Calculated properties

O vacancy with added N near the interface of La-doped HfO2/SiO2 on Si(001), first SiO2/HfO2 interface (no. 2), 0.2 Å into the amorphous HfO2 by r2SCAN (remark: one site in one model; shallow levels aren't counted) -> most stable charge state over the full Si bandgap -1 e
Si dangling bond (backed by two O and one Si) with Sb in place of the Si near the interface of SiO2 on Si(001) (model 2), at a depth of 0.9 Å in amorphous SiO2 from interface 1 by r2SCAN (remark: one site in one model; shallow levels aren't counted) -> most stable charge state over the full Si bandgap 0.00 e